First-principles data

## CdZnTe2 (Pmn21)
DFT (r2SCAN) results
energy relative to the I-42d ordering: 4.777 meV per atom